Calculated properties

1. product complex of the gas-phase silylation MoCp2Cl2 + SiH4 → Mo(SiH3)CpCl2 + CpH, total electron spin 0: ωB97X-D3(BJ) S − ΣS(free reactants) at 298 K, 1 bar -178.1 J/(mol K), additional inter-reactant C–Si bond distance 2.41 Å, C-Si MBO (additional reactant–reactant bond) 0.32, additional inter-reactant Cl–Si bond distance 2.45 Å, Cl-Si MBO (additional reactant–reactant bond) 0.41, net charge of the first reactant fragment from Hirshfeld population analysis 0.09 e